Computed values

Crystal & Symmetry & Case & Theory & Result \\
\hline
Pt2Al & Pnma, #62 & +2.4% (010) biaxial strain & PET-MAD-S 1.6 (machine-learned potential) & V/N 15.0 Å^3/atom \\
SrLiSeF & P4/nmm, #129 & - & PET-MAD-S 1.6 (machine-learned potential) & elastic modulus C44 33.20 GPa; Poisson's ratio (Voigt–Reuss–Hill average) 0.258; longitudinal sound speed in the polycrystalline material 4.388 km s⁻¹; isotropic aggregate VS 2.507 km s⁻¹; Debye characteristic temperature from elastic data 310.0 K \\